In the lab, BaO (Fm-3m) shows a smallest direct gap of 3.98 eV (NaCl type, single crystal, 2 K, direct gap at X point). At the HSE06 level, rock-salt BaO (space group Fm-3m) shows a calculated smallest direct band-gap energy E_g,dir of 3.27 eV.

At the r2SCAN level, Hf9W4S (space group P63/mmc) shows a formation enthalpy of -0.31 eV atom⁻¹.

According to r2SCAN, NdPdGa (space group Pnma) has a formation enthalpy of -0.89 eV atom⁻¹.

At the r2SCAN level, Ti33N40 (space group P-1) shows a V/N of 10.1 Å³ per atom.

According to r2SCAN, Cu2FeGaO4 (space group P2/m) has a largest atom-resolved magnetic moment of 3.89 Bohr magnetons, a saturation magnetization of 0.00 T and an E(lowest non-FM order) − E(FM) of -15 meV per magnetic atom.

According to r2SCAN, Dy2NiSn6 (space group Cmmm) has a theoretical density of 8.42 g/cm^3, a ΔE vs. competing phases of -9 meV/atom and a Fermi-level density of states of 0.32 per eV per atom.

According to r2SCAN, Ni4GeSi3 (space group P21/m) has a shear modulus of 85 GPa and a modulus of elasticity of 220 GPa.

At the r2SCAN level, the (0001) surface of Hg2Nb8N7 (space group P-3m1) shows an electron work function of 4.81 eV.

At the r2SCAN level, the AgBiMnTeO6(110) surface (space group P21) (remark: may be polar) shows a surface energy γ of 0.55 J/m2.

At the an estimate of Ce³⁺'s light (r2SCAN+U ΔSCF and a learned potential's force constants, scaled to measurement) level, BaSrSF2 (space group Amm2) shows a predicted energy of the 5d–4f luminescence of Ce³⁺ of 3.33 eV.

At the RPBE level, the (11-1) surface of HfW2O6 (space group P21/c) shows a non-dissociative CH4 adsorption energy with the RPBE functional of -0.14 eV.

According to r2SCAN+U ΔSCF, scaled to measurement, Y7H2O7F5 (space group R3) has an estimated lowest 4f→5d absorption energy of Ce³⁺ of 2.54 eV.

According to r2SCAN, Fe5Co4 (space group I4/mmm) has a shear modulus of 110 GPa and a modulus of elasticity of 280 GPa.

At the PET-OMat corrected by r2SCAN, by classical dynamics level, NaGdTiO4 (space group Pbcm) (remark: an upper limit) shows a log₁₀ D*(Na) (value or upper bound, 600 K, 2% Na vacancies, MD with a DFT-corrected MLIP) of -6.80 cm²/s and a log Na-ion conductivity (or upper bound) at 600 K with 2% Na vacancies of -2.27 log₁₀ of S/cm.

At the r2SCAN level, Ti7C6 (space group R-3) shows a bulk modulus of 220 GPa.

According to r2SCAN+rVV10, SrCaYAgHg2O6 (space group P21/m) has a theoretical density of 6.75 g/cm^3 and a cohesive energy of 4.60 eV atom⁻¹.